Formula, Symmetry, System, Theory, Remark, Result
hexagonal lanthanum oxide, -, "migration of the Sc_La–V_La pair, path: the lowest for long-range travel within one plane, charge -3", DD-r2SCAN, a rival form or path lies close; not checked against measurements, "lowest principal value of the elastic dipole difference, saddle point minus orientation-averaged ground state (positive = expansive) -3.7 eV; intermediate principal value of the saddle-point elastic dipole tensor relative to the orientation-averaged ground state (positive = expansive) 1.5 eV; ΔP_max, largest principal elastic dipole of the transition state after subtracting the orientation-averaged ground-state dipole (positive for dilatation of the crystal) 19.9 eV"
aqueous-phase H₃PO₄ attack cleaving the Ti–N linkage of the TiF₃-NH₂ cluster representing an oxidized titanium nitride surface, -, "plus 3 explicit H2O, etchant conc. 1 M, route beginning with attachment of the incoming group to the metal", r2SCAN-D4/SMD//B3LYP-D4, "this method missed its lab check; the change with temperature is unreliable; the metal has fewer neighbors than in many solids, so may react far more easily than its film; the metal may hold too few waters; ωB97M-V's barriers on metals are below measured ones", per-bond log10 TST rate (rate in s⁻¹) for 1 M etchant at T = 80 °C 6.7; per-bond log10 TST rate (rate in s⁻¹) for 1 M etchant at T = 160 °C 7.8
bixbyite indium oxide, Ia3̄, "Si_In-N_O associate, ground-state structure at each charge state q", DFT-r2SCAN, not checked against measurements, "lowest eigenvalue of the elastic dipole tensor in charge state +4, with the Fermi level at the VBM (positive for lattice expansion) 5.0 eV; second-largest principal value of the elastic dipole tensor Pij at q = +4 with the Fermi level at the valence band edge (positive sign for expansion) 9.8 eV; largest principal value of the elastic dipole tensor in charge state +4 with the Fermi level at the VBM (positive for lattice expansion) 18.4 eV"
gas-phase oxidative addition CuCp + CH3OH → CuH(CH3O)Cp, -, -, PBE0-D3(BJ)//ωB97X-D3(BJ), "the same calculation in ωB97M-V missed its lab check on transition metals' reaction enthalpies; a species has a lower, rearranged form", H(products) − H(reactants) at 298 K 57.6 kJ/mol
amorphous In-Ga oxide (In:Ga = 2:1), -, "Ga atom (bonded to 5 O; 3.60 Å from the defect) at an O vacancy holding one H (charge +1; as H on metal; the missing O was bonded to 3 In and 1 Ga; nearest metals In at 2.2 Å, In at 2.2 Å, In at 2.2 Å, Ga at 2.3 Å and Ga at 4.0 Å)", HSE06 on r2SCAN geometries, such values missed their lab check; a learned potential made the glass, C_Q (e²qQ/h) of ⁷¹Ga 18.0 MHz
V_O–F complex near the Si(001)/Si₄O₅N₂ interface, -, 0.6 Å into the a-Si₄O₅N₂ from interface 1, TASK, one site in one model; shallow levels aren't counted, preferred charge state for a Fermi level at the Si valence-band edge 1 e; stable defect charge at the n-type limit of the Si gap (EF = E_CBM) -1 e
cubic Y2O3, Ia-3, "Si on Y's site next to Zr on Y's site, charge +1, spin 1/2, on the Y site with 6 O at a mean 2.28 Å and the Y site with 6 O at a mean 2.28 Å, about C1 symmetry, nucleus: O with 1 Zr at 2.14 Å and 3 Y at 2.29 to 2.36 Å, 2.14 Å from the atom with the most spin", DD-PBE0 on HSE06 geometries, this charge is never the stable one, "¹⁷O Fermi contact term -9.62 MHz; axial component of the ¹⁷O hyperfine tensor, (A∥ − A_iso)/2 -2.63 MHz; eQV_zz/h at the ¹⁷O nucleus -1.17 MHz; site spin magnetisation (Voronoi-cell integration) 0.022 electrons"
amorphous HfO2 on amorphous Al2O3, -, O atom (bonded to 2 Al at 1.73 to 2.11 Å and 1 Hf at 2.00 Å; 3.4 Å from the defect's centre; 0.5 Å into the amorphous Al2O3 from the interface) at interstitial H (charge +1; 1.9 Å into the amorphous Al2O3 from the interface) in a stack, PBEsol ΔSCF on HSE06 geometries, atoms' shifts narrowly missed their lab check; one small model of the interface, "O 1s XPS peak shift toward higher binding energy from the average position inside the amorphous Al₂O₃ before the defect is introduced 0.23 eV; oxygen 1s chemical shift excluding final-state screening, referred to the average photoemission line inside the amorphous Al₂O₃ film without the defect 0.60 eV; final-state relaxation component of the oxygen 1s photoemission shift from the average line inside the amorphous Al₂O₃ before the defect is introduced -0.37 eV"
molybdenum cobalt boride MoCo₂B₄, Immm, "orientation-averaged, single crystal, diffuse surface scattering (p = 0)", r2SCAN + a Boltzmann size-effect model, not checked against measurements; its bulk resistivity comes from a calculation that missed its lab check, electrical resistivity at T = 295 K for a square cross-section interconnect line with 5 nm width 44.0 uOhm cm; electrical resistivity at T = 295 K for a square cross-section interconnect line with 10 nm width 27.8 uOhm cm; electrical resistivity at T = 295 K for a square cross-section interconnect line with 20 nm width 19.5 uOhm cm; electrical resistivity at T = 295 K for a square cross-section interconnect line with 50 nm width 14.6 uOhm cm
Sb segregant at the Σ3 (112)[11̄0] STGB in bcc Mo, -, 1 solute atom per 0.73 nm², DFT-r2SCAN, not checked against measurements, "ΔE_seg,FS from substitutional bulk Mo, minimum-energy site on either fracture surface, negative if bound -3.25 eV"
(0001) surface of β-Si₃N₄ bearing 6.0 NH₂ and 6.0 NH per square nanometer, -, "band of the scissor of NH2 bonded to Si (mixed with the scissor of NH2 bonded to Hf and Si; one mode per cell) at the reacting site after the step N-H* + N-HfCl3* → (N)2HfCl2* + HCl (earlier: HfCl4 binds at N-H and loses Cl as HCl), cell covering 1.5 square nanometres", DFT-PBEsol, not checked against measurements; another conformer than in r2SCAN+rVV10; the product may have lower forms, IR intensity per cell with the field normal to the surface 27 km/mol
Si₀.₅Ge₀.₅(100)(2×1) with one Cl per dimer atom, -, "etch step (*Ge)(*Si)(*SiCl)GeCl + Cl(g) → (*Si)(*SiCl)GeCl2 + *Ge• (Cl• breaking the Ge-Ge back bond), at a site where one Ge atom starts bonded to Cl at 2.16, Si at 2.41, Si at 2.47, Ge at 2.44 Å, 1.22 nm² cell", RPBE//r2SCAN+rVV10, r2SCAN+rVV10 missed its lab check on barriers; its electronic state is in doubt; one random arrangement of the alloy; other bonds change too; semilocal DFT tends to lower or remove radicals' barriers; the saddle may be that of another motion; without the halogen atom's spin-orbit coupling, transition-state energy relative to the separated reactants 0.04 eV
amorphous In-Ga oxide (In:Ga = 1:1), -, "Ga atom (bonded to 4 O; 3.28 Å from the defect) at interstitial H (charge -1; as H on metal; nearest metals Ga at 1.7 Å, In at 1.8 Å, Ga at 2.7 Å, In at 3.1 Å and Ga at 3.3 Å)", LAK on r2SCAN geometries, such values missed their lab check; a learned potential made the glass; usually not the lowest form at this charge; includes a lasting rearrangement of the glass, C_Q (e²qQ/h) of ⁷¹Ga -13.6 MHz
a bilayer of GaSe-type Ga2SSe (S-Ga-Ga-Se from the bottom) on ZrS2 in AbC CaaC stacking, -, "sites lettered from the bottom, anions in capitals, strained to a common lattice", rev-vdW-DF2, not checked against measurements, "out-of-plane potential difference (top minus bottom, in vacuum) 403.7 mV"
InAlP2, P-4m2, "Sn on In's site, with the pure elements as reservoirs", r2SCAN with HSE06 band edges, not checked against measurements, defect formation enthalpy with the Fermi energy at midgap 0.79 eV; favoured charge state with the Fermi energy at the middle of the band gap 1 e
tantalum, Im3̄m, "Bᵢ, most favorable site, B 6-fold coordinated to Ta, μ_B referenced to B₂H₆ consumed and H₂ formed", DFT-r2SCAN, this method missed its lab check on heats of solution, energy of solution ΔE_sol (ZPE not included) 0.05 eV; heat of solution with zero-point correction -0.27 eV
diamond cubic silicon, Fd3̄m, "Fᵢ-C_Si associate, μ_tot(q = +1) = 0 μB, μ_tot(q = 0) = 1 μB", DD-r2SCAN, one charge is never the lowest (negative U); such values missed their lab check, "relaxation energy in charge state +1, from the equilibrium geometry of charge state 0 0.24 eV; Huang–Rhys S of the final charge state +1 after a vertical transition at the geometry of charge state 0 7.1; 1D effective phonon energy ħΩ, charge +1, +1/0 CCD 34 meV; 1D effective phonon energy ħΩ, charge 0, +1/0 CCD 24 meV; emission FWHM at 0 K for hole capture in charge state 0 0.22 eV"
W-O bond breaking by H₃PO₄(aq) in WO₃ modeled as a WO₂(OH)-OWO₂OH cluster, -, "1 additional explicit water molecule(s), 1 M etchant, pathway starting with coordination of the new group to the metal", ωB97M-V/SMD//B3LYP-D4, "this method missed its lab check; includes the metal's uptake of water; the metal may hold too few waters; forms with a further bridge, which can be much lower, were left out", electronic energy ΔE of the product complex referenced to the free reactants -68.5 kJ/mol
ZnS, F-43m, "in tension along [110], other stresses relaxed", DFT-r2SCAN, -, lateral strain ε_lat parallel to [001] at 30% axial extension -22.2 %; lateral strain ε_lat parallel to [001] at 32.5% axial extension -24.0 %
ferroelectric o-phase (Pca21) Hf₀.₅Zr₀.₅O₂ (001) layer between two grounded Mo (110) contacts, -, "8 cation planes thick, ordered alloy, bcc Mo strained to fit the film, abrupt single-domain model, polarization counted from cubic fluorite, with V in place of all the outermost cations and 1/2 O added for each outermost cation at its top interface, polarized toward the top interface, planes counted from the interface that the polarization points away from", r2SCAN+rVV10, not checked against measurements, mean net Bader charge on the cations of cation layer 1 2.46 e; mean net Bader charge on the cations of cation layer 2 2.67 e; mean net Bader charge on the cations of cation layer 3 2.67 e; mean net Bader charge on the cations of cation layer 4 2.67 e; mean net Bader charge on the cations of cation layer 5 2.67 e; mean net Bader charge on the cations of cation layer 6 2.67 e
tetragonal germanium dioxide, -, "Hg_Ge, charge -1, spin 1/2, about D2h symmetry, nucleus: O with 2 Ge at 1.78 Å and 1 Hg at 2.15 Å, 2.15 Å from the atom with the most spin, mean of 2 alike", DD-PBE0 on HSE06 geometries, -, "¹⁷O Fermi contact term 14.5 MHz; axial component of the ¹⁷O hyperfine tensor, (A∥ − A_iso)/2 0.48 MHz; eQV_zz/h at the ¹⁷O nucleus 6.77 MHz; site spin magnetisation (Voronoi-cell integration) -0.009 electrons"
the reaction Ir(hfac)(CO)2* → Ir(CF3C(O)CC(CF3)O)(CO)2* + H* on Ir(111) precovered with 1.2 hfac per nm², -, "1.61 nm² cell, hfac: hexafluoroacetylacetonate", r2SCAN+rVV10//rev-vdW-DF2, the same calculation in rev-vdW-DF2 missed its lab check on clean surfaces' barriers, "activation barrier relative to the adsorbed reactant 0.74 eV; Ea,app (from the gas-phase reactant) -2.77 eV; change in apparent activation energy relative to the clean surface, both measured from the gas phase -0.21 eV"
"Hf₀.₅Zr₀.₅O₂:La,Ta (6.25 and 6.25 cat%, respectively) in the monoclinic P21/c phase", -, "epitaxial constraint: polar phase (001), biaxial strain +2%, orientation of lowest energy for this phase, 1 SQS, Hf₁₄Zr₁₄La₂Ta₂O₆₄", HSE06 on r2SCAN+rVV10 geometries, not checked against measurements, computed bandgap energy (counting any defect levels) 5.16 eV
InGaZnO4, P2/m, "N on O's site next to a vacancy of Zn, with its cations ordered, on the O site with 2 Ga + 2 Zn neighbours at a mean 1.99 Å, net spin 2 μB at charge +1 and 1 μB at charge 0", DD-r2SCAN, one charge is never the lowest (negative U); such values missed their lab check, "relaxation energy in charge state +1, from the equilibrium geometry of charge state 0 1.46 eV; Huang–Rhys S of the final charge state +1 after a vertical transition at the geometry of charge state 0 40; 1D effective phonon energy ħΩ, charge +1, +1/0 CCD 33 meV; relaxation energy in charge state 0, from the equilibrium geometry of charge state +1 1.52 eV; Huang–Rhys S of the final charge state 0 after a vertical transition at the geometry of charge state +1 39; 1D effective phonon energy ħΩ, charge 0, +1/0 CCD 36 meV"
Si(001)-(2×1)-H surface with the in-plane lattice strained +3.0% from its unstrained value, -, "neutral Pb atom on Si's site, cell cross-section 2.51 nm² parallel to the surface", RPBE//r2SCAN+rVV10, r2SCAN+rVV10 missed its lab check, "E_seg(9→1), top layer, negative = favourable -0.06 eV; layer-9-to-layer-2 segregation energy, negative values favour segregation -0.27 eV; segregation energy from the ninth to the third atomic layer (between the dimer rows), negative if favourable -0.39 eV; segregation energy from the ninth to the third atomic layer (under a dimer row), negative if favourable 0.16 eV; ΔE(9→4) between dimer rows, negative when favorable -0.26 eV; ΔE_seg (L9 → L4, sub-dimer-row site), <0 favourable 0.21 eV"
gallium aluminum nitride GaAl₇N₈, Cm, "Sr_Al, ordered alloy, Wyckoff position 2a, coordinated by 4 N at an average distance of 1.90 Å, chemical potentials referenced to the elemental phases", DFT-HSE06, a lower state may be missing; not checked against measurements, defect formation enthalpy with the Fermi energy at midgap 4.89 eV; favoured charge state with the Fermi energy at the middle of the band gap -1 e; defect formation energy of the +2 charge state for EF at the valence band edge 5.42 eV; defect formation energy of the +1 charge state for EF at the valence band edge 5.48 eV; defect formation energy of the 0 charge state for EF at the valence band edge 6.18 eV; defect formation energy of the -1 charge state for EF at the valence band edge 7.51 eV
"Zn(C₂H₅)–acac bond cleavage in Zn(C₂H₅)(acac)*, leaving Zn(C₂H₅)* and acac*, on Co(0001)", -, acac: acetylacetonate, RPBE//rev-vdW-DF2, "a bond is so stretched that an adsorbate may be little more than its pieces; the path may not begin at the reactant's pose; no saddle, as the path falls straight to the products; the reactant is unbound in this method, so this means little; the top lies below the separated reactants or products", energy of the highest point on the proposed path relative to the adsorbed reactant -0.04 eV
titanium dioxide, P4₂/mnm, "(1 0 1) facet, rutile-type structure, 17.4 Å slab, relaxed in the 1×1 cell, cut between atomic planes 0.97 Å apart, with O outermost on both sides, on one of the slab's two faces, for the O atom 1.45 Å below the outermost atom", DFT-r2SCAN, may depend on the slab's thickness, outward relaxation relative to the bulk-terminated position 0.03 Å; displacement parallel to the surface from the ideal bulk site 0.02 Å; partial charge from Bader analysis -1.21 e; d_min(O-Ti) 1.877 Å
aqueous Si-O scission with F⁻ as the etching species (SiF₃-OSi(OH)₃ cluster for SiO₂), -, "1 extra explicit H2O, 1 M etchant, associative mechanism", PBE0-D3(BJ)/SMD//B3LYP-D4, this method missed its lab check; with so few waters the barrier may be far off, Gibbs free energy of activation ΔG‡ at 25 °C for the greatest climb from the reactants or any previously reached minimum 71.7 kJ/mol; per-bond log10 TST rate (rate in s⁻¹) for 1 M etchant at T = 25 °C 0.2
reaction Ru(CH2CHCH2)2(cod)* → Ru(CH2CHCH2)(CH2CHCH)(cod)* + H* on Ru(0001) precovered with 1.9 CH2CHCH2 per nm², -, "1.59 nm² cell, cod: 1,5-cyclooctadiene", RPBE//rev-vdW-DF2, any barrier to entering the layer is left out, "Ea,app (from the gas-phase reactant) 1.15 eV"
β-Ga2O3, C2/m, "Ca on Ga's site, charge +1, spin 1, on the Ga site with 6 O at a mean 2.00 Å, about C1 symmetry, nucleus: O with 3 Ga at 1.91 to 2.06 Å, 4.92 Å from the atom with the most spin", r2SCAN on HSE06 geometries, -, eQV_zz/h at the ¹⁷O nucleus -2.03 MHz; site spin magnetisation (Voronoi-cell integration) 0.372 electrons
wurtzite AlN, P63mc, "Be on Al's site next to a vacancy of Al, charge -1, spin 3/2, about Cs symmetry, nucleus: Al with 4 N at 1.85 to 1.90 Å, 3.79 Å from the atom with the most spin, mean of 2 alike", r2SCAN on HSE06 geometries, a state with opposed spins is lower; the ground state is unsure; the isotropic part lacks core polarization, a_iso(²⁷Al) -7.21 MHz; ²⁷Al anisotropic hyperfine constant b (A∥ = a + 2b) 0.39 MHz